Calculated properties

At the DFT (PBEsol) level, ordered Mg2Sn0.25Si0.75 (space group Pm-3m) shows an atomic volume of 22 A^3/atom.

At the WC level, fluorite-type PtGa2 (space group Fm-3m) shows a K0 of 118 GPa.

At the r2SCAN meta-GGA level, KTaSe3 (space group Pm-3m) shows a density of states within about 0.2 eV of the Fermi energy of 0.384 states/eV per atom.

According to DFT (PBEsol), GaBP2 (space group P-4m2) has a unit-cell edge length a of 3.472 Å, a unit cell dimension c of 5.135 Å, a calculated density of 3.821 g/cm³, an average nearest-neighbor distance ⟨dNN⟩ of 2.103 Å, a minimum first-shell distance around B of 2.041 Å and a first-shell B bond distance (max.) of 2.041 Å.